Simulation summary

compound	space group	system	method	average DOS within approximately ±0.4 eV of the Fermi level [states/eV per atom]
C3Pb5Si4	#6	pressure: 2 GPa	mTASK	0.195
MoNbS8W2	#156	-1.2% uniaxial deformation along [1-100]	N12	0.202